Calculated properties

1. tetragonal GeO2, W-on-Ge substitution, charge state +2: PBEsol (remark: rough, as a distortion around the defect is nearly unstable) on-site IFC of W (softest axis) 27.9 eV/Å², middle eigenvalue of the on-site force-constant matrix of W 37.3 eV/Å², on-site force constant of W along the stiffest direction 50.0 eV/Å²